Computed values

We ran r2SCAN on Ga2AlP3 in Cmc21 and found that its magnetic moment per atom is 0.00 μ_B/atom.

When TlFeF4 in P4/mmm is calculated with r2SCAN, the magnetic moment per atom is 0.00 μ_B/atom.

We ran r²SCAN+rVV10 on HCl in R3 and found that its magnetic moment per atom is 0.00 μ_B/atom.

We ran r2SCAN on LaNiC2 in Amm2 and found that its magnetic moment per atom is 0.00 μ_B/atom.

When PaHfMo2 in Fm-3m is calculated with r2SCAN, the magnetic moment per atom is 0.00 μ_B/atom.

We ran PBEsol on Sr3Ga3Si2AsO14 in P321 and found that its magnetic moment per atom is 0.00 μ_B/atom.

We ran r2SCAN on Li3MgPd2Si2 in R3m and found that its magnetic moment per atom is 0.00 μ_B/atom.

When Th2Mo2C3 in C2/m is calculated with r2SCAN, the magnetic moment per atom is 0.00 μ_B/atom.